Simulation summary

[r2SCAN+rVV10] intermetallic Ba₂PdGa [R3m, No. 160]: shear modulus = 4 GPa, Young's modulus = 11 GPa
[r2SCAN meta-GGA] cesium cobalt oxide Cs₂CoO₃ [Cmce, No. 64]: shear modulus = 15 GPa, Young's modulus = 38 GPa
[r2SCAN meta-GGA] tetragonal barium tungstate: shear modulus = 26 GPa, Young's modulus = 69 GPa
[r2SCAN+rVV10] PbSn4Te5 [I4/mmm]: shear modulus = 31 GPa, Young's modulus = 75 GPa